We ran r2SCAN on VCr2Mn [Immm] and found that its mean Bader basin volume (V) is 11.6 Å³, its mean Bader basin volume (Cr) is 13.4 Å³ and its mean Bader basin volume (Mn) is 14.4 Å³.
We ran r2SCAN+rVV10 on Sr3Y3MgS8 [R-3m] and found that its mean Bader basin volume (Sr) is 18.5 Å³, its mean Bader basin volume (Y) is 14.8 Å³, its mean Bader basin volume (Mg) is 6.0 Å³ and its mean Bader basin volume (S) is 32.7 Å³.
When YbRu2Al10 [Cmcm] is calculated with r2SCAN, the mean Bader basin volume (Yb) is 15.9 Å³, the mean Bader basin volume (Ru) is 37.7 Å³ and the mean Bader basin volume (Al) is 11.7 Å³.
When Sr2Rh6P5 [I4/mmm] is calculated with r2SCAN, the mean Bader basin volume (Sr) is 18.5 Å³, the mean Bader basin volume (Rh) is 16.4 Å³ and the mean Bader basin volume (P) is 18.1 Å³.
We ran r2SCAN on Pd3In2As [Cmcm] and found that its mean Bader basin volume (Pd) is 19.0 Å³, its mean Bader basin volume (In) is 19.3 Å³ and its mean Bader basin volume (As) is 17.5 Å³.
We ran r2SCAN on FePt4Zn3 [Pmma] and found that its mean Bader basin volume (Fe) is 9.8 Å³, its mean Bader basin volume (Pt) is 18.3 Å³ and its mean Bader basin volume (Zn) is 10.1 Å³.
We ran r2SCAN on YAu2Ga [P63/mmc] and found that its mean Bader basin volume (Y) is 14.9 Å³, its mean Bader basin volume (Au) is 24.3 Å³ and its mean Bader basin volume (Ga) is 17.1 Å³.
We ran r2SCAN+rVV10 on Hg6As2ICl2 [P-1] and found that its mean Bader basin volume (Hg) is 27.3 Å³, its mean Bader basin volume (As) is 23.6 Å³, its mean Bader basin volume (I) is 43.8 Å³ and its mean Bader basin volume (Cl) is 29.6 Å³.
We ran r2SCAN+rVV10 on CsUTiTe5 [Pmma] and found that its mean Bader basin volume (Cs) is 37.5 Å³, its mean Bader basin volume (U) is 22.0 Å³, its mean Bader basin volume (Ti) is 10.9 Å³ and its mean Bader basin volume (Te) is 39.6 Å³.
When Ho3Co4Ge13 [Pm-3n] is calculated with r2SCAN, the mean Bader basin volume (Ho) is 15.1 Å³, the mean Bader basin volume (Co) is 12.8 Å³ and the mean Bader basin volume (Ge) is 17.9 Å³.
When Cs3Pa3ZrTe8 [R-3m] is calculated with r2SCAN+rVV10, the mean Bader basin volume (Cs) is 39.5 Å³, the mean Bader basin volume (Pa) is 24.0 Å³, the mean Bader basin volume (Zr) is 17.1 Å³ and the mean Bader basin volume (Te) is 46.2 Å³.
We ran r2SCAN+U on ErCrTeO6 [P-31c] and found that its mean Bader basin volume (Er) is 13.0 Å³, its mean Bader basin volume (Cr) is 7.7 Å³, its mean Bader basin volume (Te) is 8.4 Å³ and its mean Bader basin volume (O) is 13.2 Å³.